{"compound": "La₂Zn₆In intermetallic", "space_group": "P-3m1", "method": "r2SCAN", "volume-normalized absorption cross section of a small nanosphere in water (400–700 nm) [μm²/μm³]": 16, "volume-normalized absorption cross section of a small nanosphere in water (700–1350 nm) [μm²/μm³]": 4.3}
{"compound": "La₂MgRu₂ intermetallic", "space_group": "C2/c", "method": "r2SCAN", "volume-normalized absorption cross section of a small nanosphere in water (400–700 nm) [μm²/μm³]": 12, "volume-normalized absorption cross section of a small nanosphere in water (700–1350 nm) [μm²/μm³]": 4.4}
{"compound": "Ba2PtBi2", "space_group": "C2/m", "method": "r2SCAN+rVV10", "volume-normalized absorption cross section of a small nanosphere in water (400–700 nm) [μm²/μm³]": 15, "volume-normalized absorption cross section of a small nanosphere in water (700–1350 nm) [μm²/μm³]": 9.9}
{"compound": "strontium zinc iron oxide (Sr₂ZnFeO₆)", "space_group": "Fm-3m", "method": "r2SCAN+U", "volume-normalized absorption cross section of a small nanosphere in water (400–700 nm) [μm²/μm³]": 24, "volume-normalized absorption cross section of a small nanosphere in water (700–1350 nm) [μm²/μm³]": 3.8}